Simulation summary

ordered In0.5Sc0.5N [P3m1], at 3 GPa by GW (G0W0@PBE) => calculated minimum direct energy gap 2.216 eV